Simulation summary

| Formula | Case | Theory | Eckart tunneling factor at the highest transition state (100 °C) | Eckart tunneling factor at the highest transition state (200 °C) | Eckart tunneling factor at the highest transition state (300 °C) | Eckart tunneling factor at the highest transition state (400 °C) |
|---|---|---|---|---|---|---|
| the gas-phase protolysis Al(CH3CH(CH3)O)(CH3)2 + HBr → Al(CH3CH(CH3)O)(CH3)Br + CH4 | - | ωB97M-V//ωB97X-D3(BJ) | 1.2 | 1.1 | 1.1 | 1.1 |
| oxidative addition reaction Ir(Me-amd)(CO)<sub>2</sub>(g) + CH<sub>4</sub>(g) → IrH(Me-amd)(CH<sub>3</sub>)(CO)<sub>2</sub>(g) | Me-amd: N,N'-dimethylacetamidinate | ωB97M-V//ωB97X-D3(BJ) | 1.9 | 1.5 | 1.3 | 1.2 |
| gas-phase ligand-exchange reaction HfHF<sub>3</sub> + SiH<sub>4</sub> → HfH<sub>2</sub>F<sub>2</sub> + SiH<sub>3</sub>F | - | ωB97M-V//ωB97X-D3(BJ) | 1 | 1 | 1 | 1 |
| gas-phase insertion pathway from HfF<sub>4</sub> + SiHCl to Hf(SiHClF)F<sub>3</sub> | - | ωB97M-V//ωB97X-D3(BJ) | 1 | 1 | 1 | 1 |
| vapor-phase conversion of Si(OCH<sub>3</sub>)<sub>4</sub> and OH into Si(OCH<sub>2</sub>)(OCH<sub>3</sub>)<sub>3</sub> and H<sub>2</sub>O by an abstraction mechanism | - | ωB97M-V//ωB97X-D3(BJ) | 1 | 1 | 1 | 1 |
| the gas-phase protolysis MoF6 + HBr → MoBrF5 + HF | - | ωB97M-V//ωB97X-D3(BJ) | 1.4 | 1.2 | 1.1 | 1.1 |
| gas-phase proton-transfer reaction SiH<sub>2</sub>IOCH<sub>3</sub> + CH<sub>3</sub>OH → SiH<sub>2</sub>(OCH<sub>3</sub>)<sub>2</sub> + HI | - | ωB97M-V//ωB97X-D3(BJ) | 1 | 1 | 1 | 1 |
| gas-phase ligand-exchange reaction PtHCl(CO)<sub>2</sub> + SiH<sub>4</sub> → PtH<sub>2</sub>(CO)<sub>2</sub> + SiH<sub>3</sub>Cl | - | ωB97M-V//ωB97X-D3(BJ) | 1 | 1 | 1 | 1 |
| gas-phase proton-transfer reaction ReCl<sub>5</sub> + H<sub>2</sub>O<sub>2</sub> → Re(OOH)Cl<sub>4</sub> + HCl | - | ωB97M-V//ωB97X-D3(BJ) | 1.8 | 1.4 | 1.3 | 1.2 |
| gas-phase silylation Mo((CH3)3CN)2Cl2 + SiH4 → Mo((CH3)3CN)2(SiH3)Cl + HCl | - | ωB97M-V//ωB97X-D3(BJ) | 1.2 | 1.1 | 1.1 | 1.1 |
| gas-phase protolysis MoH2(EtCp)2 + HCOOH → MoH(EtCp)2(HCOO) + H2 | - | ωB97M-V//ωB97X-D3(BJ) | 1.2 | 1.1 | 1.1 | 1.1 |
| gas-phase abstraction Pt(MeCp)(CH3)3 + O → Pt(cyclo[C(CH2)CHCHCHCH])(CH3)3 + OH | - | ωB97M-V//ωB97X-D3(BJ) | 1.9 | 1.5 | 1.3 | 1.2 |
| the gas-phase abstraction Cu(Me-amd) + Cl → Cu(CH3NC(CH2)NCH3) + HCl | Me-amd: N,N'-dimethylacetamidinate | ωB97M-V//ωB97X-D3(BJ) | 1 | 1 | 1 | 1 |
| gas-phase ligand-exchange reaction Pt(CH<sub>2</sub>CHCH<sub>2</sub>)<sub>2</sub> + Si<sub>2</sub>H<sub>6</sub> → PtH(CH<sub>2</sub>CHCH<sub>2</sub>) + CH<sub>2</sub>CHCH<sub>2</sub>SiH<sub>2</sub>SiH<sub>3</sub> | - | ωB97M-V//ωB97X-D3(BJ) | 1 | 1 | 1 | 1 |
| the gas-phase abstraction Cu(iPr-amd) + NH2 → Cu(CH3CH(CH3)NC(CH3)NC(CH3)CH3) + NH3 | iPr-amd: N,N'-diisopropylacetamidinate | ωB97M-V//ωB97X-D3(BJ) | 1 | 1 | 1 | 1 |